DFT results

[a learned potential, on slabs that it relaxed and DFT didn't] 3R-AgNiO2: average surface energy of the equilibrium crystal shape from slabs relaxed with a machine-learned potential rather than DFT = 0.93 J/m2, surface area share of the dominant form in the equilibrium morphology (slabs relaxed by ML potential, not DFT) = 77 %, equilibrium morphology flatness from MLFF-optimised slabs without DFT re-optimisation = 1, Wulff shape elongation (MLIP-relaxed slabs, no DFT relaxation) = 1.6, Wulff shape sphericity (MLIP-relaxed slabs, no DFT relaxation) = 0.84
[r2SCAN meta-GGA] Sr3IrO6 (strontium iridium oxide) in P21/c, #14: formation energy from the elements = -2.29 eV atom⁻¹